DFT results

crystal  functional  remark  result
single Al adatom at an A step (with a square microfacet) of Ti(0001)  transition-state theory on PBEsol  the same calculation in r2SCAN+rVV10 missed its lab check on barriers  k$_{edge}$ per path for hopping along the step foot (T = 25 °C) 3.9e+06 s⁻¹; k$_{edge}$ per path for hopping along the step foot (T = 100 °C) 6.4e+07 s⁻¹; k$_{edge}$ per path for hopping along the step foot (T = 250 °C) 1.6e+09 s⁻¹; k$_{edge}$ per path for hopping along the step foot (T = 400 °C) 9.3e+09 s⁻¹
a single Au adatom at an A step (with a square microfacet) of Ru(0001)  transition-state theory on PBEsol  the same calculation in r2SCAN+rVV10 missed its lab check on barriers  k$_{edge}$ per path for hopping along the step foot (T = 25 °C) 50000 s⁻¹; k$_{edge}$ per path for hopping along the step foot (T = 100 °C) 1.8e+06 s⁻¹; k$_{edge}$ per path for hopping along the step foot (T = 250 °C) 1.1e+08 s⁻¹; k$_{edge}$ per path for hopping along the step foot (T = 400 °C) 1e+09 s⁻¹
one adsorbed titanium atom at a step with a triangular microfacet (B type) on the (0001) surface of magnesium  transition-state theory on RPBE with r2SCAN+rVV10's prefactor  the same calculation in r2SCAN+rVV10 missed its lab check on barriers; the adatom is metastable, as it's lower once it enters or rearranges the surface  k$_{edge}$ per path for hopping along the step foot (T = 25 °C) 6.2e+09 s⁻¹; k$_{edge}$ per path for hopping along the step foot (T = 100 °C) 2e+10 s⁻¹; k$_{edge}$ per path for hopping along the step foot (T = 250 °C) 8e+10 s⁻¹
isolated Fe adatom at a close-packed step edge of Au(100)  transition-state theory on PBEsol with r2SCAN+rVV10's prefactor  the same calculation in r2SCAN+rVV10 missed its lab check on barriers  k$_{edge}$ per path for hopping along the step foot (T = 25 °C) 30 s⁻¹; k$_{edge}$ per path for hopping along the step foot (T = 100 °C) 5200 s⁻¹; k$_{edge}$ per path for hopping along the step foot (T = 250 °C) 1.8e+06 s⁻¹; k$_{edge}$ per path for hopping along the step foot (T = 400 °C) 4.8e+07 s⁻¹
one adsorbed Al atom at an A-type step (square microfacet) of Al(111) with an alternating Al–Ag step edge  transition-state theory on r2SCAN+rVV10  this method missed its lab check on barriers; the adatom is metastable, as it's lower once it enters or rearranges the surface; the added element's arrangement is assumed  k$_{edge}$ per path for hopping along the step foot (T = 25 °C) 210000 s⁻¹; k$_{edge}$ per path for hopping along the step foot (T = 100 °C) 6.7e+06 s⁻¹; k$_{edge}$ per path for hopping along the step foot (T = 250 °C) 3.4e+08 s⁻¹; k$_{edge}$ per path for hopping along the step foot (T = 400 °C) 3.1e+09 s⁻¹
single Fe adatom at a close-packed step of fcc Co(100)  transition-state theory on r2SCAN+rVV10 with RPBE's prefactor  this method missed its lab check on barriers  k$_{edge}$ per path for hopping along the step foot (T = 25 °C) 7e+06 s⁻¹; k$_{edge}$ per path for hopping along the step foot (T = 100 °C) 9.6e+07 s⁻¹; k$_{edge}$ per path for hopping along the step foot (T = 250 °C) 1.9e+09 s⁻¹; k$_{edge}$ per path for hopping along the step foot (T = 400 °C) 9.8e+09 s⁻¹
one adsorbed gold atom at a step with a triangular microfacet (B type) on the (111) surface of iridium  transition-state theory on PBEsol with r2SCAN+rVV10's prefactor  the same calculation in r2SCAN+rVV10 missed its lab check on barriers  k$_{edge}$ per path for hopping along the step foot (T = 25 °C) 830 s⁻¹; k$_{edge}$ per path for hopping along the step foot (T = 100 °C) 60000 s⁻¹; k$_{edge}$ per path for hopping along the step foot (T = 250 °C) 7.9e+06 s⁻¹; k$_{edge}$ per path for hopping along the step foot (T = 400 °C) 1.2e+08 s⁻¹
isolated Ru adatom at a close-packed step edge of Ni(100)  transition-state theory on RPBE  the same calculation in r2SCAN+rVV10 missed its lab check on barriers; the adatom is metastable, as it's lower once it enters or rearranges the surface  k$_{edge}$ per path for hopping along the step foot (T = 25 °C) 120000 s⁻¹; k$_{edge}$ per path for hopping along the step foot (T = 100 °C) 3.7e+06 s⁻¹; k$_{edge}$ per path for hopping along the step foot (T = 250 °C) 1.9e+08 s⁻¹; k$_{edge}$ per path for hopping along the step foot (T = 400 °C) 1.7e+09 s⁻¹
one adsorbed zirconium atom at a step with a triangular microfacet (B type) on the (0001) surface of hafnium  transition-state theory on RPBE with PBEsol's prefactor  the same calculation in r2SCAN+rVV10 missed its lab check on barriers; only a scale, as the barrier is under 3 kT  k$_{edge}$ per path for hopping along the step foot (T = 100 °C) 1.2e+11 s⁻¹; k$_{edge}$ per path for hopping along the step foot (T = 250 °C) 2.6e+11 s⁻¹; k$_{edge}$ per path for hopping along the step foot (T = 400 °C) 4e+11 s⁻¹
single Au adatom at an A step (with a square microfacet) of Os(0001)  transition-state theory on PBEsol with r2SCAN+rVV10's prefactor  the same calculation in r2SCAN+rVV10 missed its lab check on barriers  k$_{edge}$ per path for hopping along the step foot (T = 25 °C) 1000 s⁻¹; k$_{edge}$ per path for hopping along the step foot (T = 100 °C) 83000 s⁻¹; k$_{edge}$ per path for hopping along the step foot (T = 250 °C) 1.2e+07 s⁻¹; k$_{edge}$ per path for hopping along the step foot (T = 400 °C) 2e+08 s⁻¹
a single Al adatom at a close-packed step of Rh(100)  transition-state theory on r2SCAN+rVV10 with PBEsol's prefactor  this method missed its lab check on barriers; the program warned about an electronic state; the slab's magnetism may be an artefact  k$_{edge}$ per path for hopping along the step foot (T = 25 °C) 16 s⁻¹; k$_{edge}$ per path for hopping along the step foot (T = 100 °C) 3400 s⁻¹; k$_{edge}$ per path for hopping along the step foot (T = 250 °C) 1.6e+06 s⁻¹; k$_{edge}$ per path for hopping along the step foot (T = 400 °C) 4.8e+07 s⁻¹
isolated Ru adatom at a close-packed step edge of Pd(100)  transition-state theory on r2SCAN+rVV10 with PBEsol's prefactor  this method missed its lab check on barriers; the adatom is metastable, as it's lower once it enters or rearranges the surface; the slab's magnetism may be an artefact  k$_{edge}$ per path for hopping along the step foot (T = 25 °C) 8.8 s⁻¹; k$_{edge}$ per path for hopping along the step foot (T = 100 °C) 2000 s⁻¹; k$_{edge}$ per path for hopping along the step foot (T = 250 °C) 950000 s⁻¹; k$_{edge}$ per path for hopping along the step foot (T = 400 °C) 2.9e+07 s⁻¹
one adsorbed titanium atom at a step with a triangular microfacet (B type) on the (111) surface of platinum  transition-state theory on r2SCAN+rVV10 with PBEsol's prefactor  this method missed its lab check on barriers; the adatom is metastable, as it's lower once it enters or rearranges the surface; the slab's magnetism may be an artefact  k$_{edge}$ per path for hopping along the step foot (T = 25 °C) 170000 s⁻¹; k$_{edge}$ per path for hopping along the step foot (T = 100 °C) 4.6e+06 s⁻¹; k$_{edge}$ per path for hopping along the step foot (T = 250 °C) 1.9e+08 s⁻¹; k$_{edge}$ per path for hopping along the step foot (T = 400 °C) 1.5e+09 s⁻¹
a single Sb adatom at a B step (with a triangular microfacet) of Cu(111)  transition-state theory on r2SCAN+rVV10  this method missed its lab check on barriers  k$_{edge}$ per path for hopping along the step foot (T = 25 °C) 530000 s⁻¹; k$_{edge}$ per path for hopping along the step foot (T = 100 °C) 1.1e+07 s⁻¹; k$_{edge}$ per path for hopping along the step foot (T = 250 °C) 3.4e+08 s⁻¹; k$_{edge}$ per path for hopping along the step foot (T = 400 °C) 2.2e+09 s⁻¹
single W adatom at an A step (with a square microfacet) of Ag(111)  transition-state theory on r2SCAN+rVV10  this method missed its lab check on barriers; the adatom is metastable, as it's lower once it enters or rearranges the surface  k$_{edge}$ per path for hopping along the step foot (T = 25 °C) 960000 s⁻¹; k$_{edge}$ per path for hopping along the step foot (T = 100 °C) 1.8e+07 s⁻¹; k$_{edge}$ per path for hopping along the step foot (T = 250 °C) 5.3e+08 s⁻¹; k$_{edge}$ per path for hopping along the step foot (T = 400 °C) 3.4e+09 s⁻¹
isolated Bi adatom at a close-packed step edge of Nb(110)  transition-state theory on r2SCAN+rVV10 with PBEsol's prefactor  this method missed its lab check on barriers; the slab's magnetism may be an artefact  k$_{edge}$ per path for hopping along the step foot (T = 25 °C) 7000 s⁻¹; k$_{edge}$ per path for hopping along the step foot (T = 100 °C) 330000 s⁻¹; k$_{edge}$ per path for hopping along the step foot (T = 250 °C) 2.7e+07 s⁻¹; k$_{edge}$ per path for hopping along the step foot (T = 400 °C) 3.1e+08 s⁻¹
a single Cu adatom at a B step (with a triangular microfacet) of Zn(0001)  transition-state theory on PBEsol with r2SCAN+rVV10's prefactor  the same calculation in r2SCAN+rVV10 missed its lab check on barriers  k$_{edge}$ per path for hopping along the step foot (T = 25 °C) 2.6e+06 s⁻¹; k$_{edge}$ per path for hopping along the step foot (T = 100 °C) 4.3e+07 s⁻¹; k$_{edge}$ per path for hopping along the step foot (T = 250 °C) 1.1e+09 s⁻¹; k$_{edge}$ per path for hopping along the step foot (T = 400 °C) 6.2e+09 s⁻¹